First-principles data

We ran HSE06+SOC on n-type carriers in Al1 Cd1 Sb1 Se1 (R3m, #160) and found that its Seebeck coefficient S at T = 600 K and doping concentration 1e+18 cm⁻³ is -332 μV/K, its Seebeck coefficient S at T = 600 K and doping concentration 1e+19 cm⁻³ is -153 μV/K and its Seebeck coefficient S at T = 600 K and doping concentration 1e+20 cm⁻³ is -48 μV/K.

We ran DFT (r2SCAN) on F6 Ga2 Hf1 (P4₂/mnm, #136) and found that its closest Hf–F contact distance is 1.99 Å and its closest Ga–F contact distance is 2.27 Å.

When Mg6HfS8 (Fm-3m) is calculated with DFT (r2SCAN), the Mg-projected ⟨ωph⟩ is 216 cm⁻¹, the Hf-projected ⟨ωph⟩ is 107 cm⁻¹ and the S-projected ⟨ωph⟩ is 239 cm⁻¹.

We ran DFT (r2SCAN) on wolframite InTaO₄ (P2/c, #13) (temperature: 600 K) and found that its median phonon MFP for thermal transport is 20 nm, its median group velocity of heat-carrying phonons is 2.7 km/s and its median phonon lifetime (heat-carrying modes) is 6.9 ps.